Computed values

## ScBP<sub>2</sub> (space group P-3m1), pressure: 7.5 GPa
LDA results
mean density of states in a window of roughly ±0.2 eV centred on E<sub>F</sub>: 0.274 states/eV per atom

## TiNb2TaC4 (space group P2/m)
PBE results
a-axis length: 5.440 Å
b lattice parameter: 3.143 Å
cell length c: 5.451 Å
D<sub>calc</sub>: 8.743 g/cc
average nearest-neighbor distance: 2.213 Å
conventional unit-cell parameter β: 109.5 degrees

## NiCoGeSi (space group P2<sub>1</sub>)
optB86b-vdW results
mean density of states in a window of roughly ±0.2 eV centred on E<sub>F</sub>: 0.469 states/eV per atom

## Hf3Si3N8 (space group R3)
PBE results
lowest zone-centre optic mode frequency (negative when imaginary): 78.19 cm-1
average high-frequency dielectric constant: 6.531
static refractive index n(0) averaged over directions: 2.556
Δn (n<sub>e</sub> − n<sub>o</sub>): -0.083

## cubic Rb<sub>2</sub>Te
PBEsol results
remark: without LO-TO splitting
top zone-centre optical mode: 83 cm-1

## SnBiBr (space group P3m1)
rVV10 results
K<sub>0</sub>: 30 GPa

## Nb<sub>3</sub>Sc (space group P2/m), under uniaxial strain of -1% in the [100] direction
PBEsol results
remark: doubtful
strain energy E<sub>s</sub>: 0.244 meV per atom

## GaAgSeTe, two-dimensional structure, same cell size and shape as InGaSeTe
HSE06 results
calculated band gap: 0.00 eV